Calculated properties

Task: estimate the r2SCAN ΔSCF on r2SCAN+rVV10 geometries result for a Zn atom (bonded to Ti of the surface) of the adsorbed product of the step ZnEt* → Zn* + Et* (earlier: ZnEt2 dissociates at its bond to Et) on TiN(100) (clean surface) (coverage 0.86 × 10¹⁴ cm⁻²) (remark: its lab check passed, but had no case like this; its calibration, in a metal, may not carry over; the product may have lower forms).
Answer: core-level Zn 2p3/2 binding energy (from the Fermi level, calibrated to one measured line) 1022.40 eV